1. GeMoO4 [I4_1/a]: DFT-r2SCAN formation energy -1.67 eV per atom